Within r²SCAN, a Mo monovacancy adjacent to O replacing S in 2H-molybdenum disulphide (2H polytype, at the measured lattice, charge -2, C1 symmetry, local vibrational mode: the only one found about its light atoms) (remark: the structure may be metastable in r2SCAN) is found to have a vibrational frequency in the harmonic approximation of 613 cm-1 and a harmonic LVM frequency with the defect's ¹⁶O replaced by ¹⁸O of 583 cm-1.